[PBEsol] vacancy-ordered double perovskite cesium hexabromostannate (111), d_slab = 12.5 Å: CBM depth below vacuum = 4.74 eV
[SCAN] magnesium tungstate (110) [I4₁/amd, #141], d_slab = 9.5 Å: CBM depth below vacuum = 3.30 eV
[HSE06@PBE] Al4 As3 Sb1 (010) [Cm, #8], d_slab = 4.1 Å: CBM depth below vacuum = 3.41 eV
[PBEsol] ZrO2 [P42/nmc], (100) surface, 5.4 Å film: CBM depth below vacuum = 2.37 eV [measured: ZrO2 (phase not stated): electron affinity = 2.5 eV]
[optB88-vdW] alpha-LiGaO2 [R-3m], (11-20) surface, 8.7 Å film: CBM depth below vacuum = 3.53 eV
[PBEsol] InGaAlP3 [P3m1], (11-20) surface, 7.9 Å film: CBM depth below vacuum = 4.19 eV
[PBEsol] gallium aluminum phosphide (Ga₂AlP₃) [P3m1, #156], (112̄0) face, d_slab = 3.9 Å: CBM depth below vacuum = 3.81 eV
[r2SCAN+D3(BJ)] rhombohedral antimony selenide [R3̄m, #166], 2D sheet, 2L: CBM depth below vacuum = 4.84 eV [measured: Sb2Se3 (Pnma): electron affinity = 4.15 eV]
[LDA] GeSb2Te4 [R3m], sheet, 1 layer (remark: doubtful): CBM depth below vacuum = 4.35 eV
[PBEsol] orthorhombic KCNS (010), d_slab = 6.6 Å: CBM depth below vacuum = 1.83 eV
[PBEsol] Al2 P1 Sb1 (112̄0) [R3m, #160], d_slab = 18.5 Å: CBM depth below vacuum = 4.44 eV
[PBEsol] barium silver tin selenide (BaAg₂SnSe₄) [I222, #23], (001) face, d_slab = 12.9 Å: CBM depth below vacuum = 4.39 eV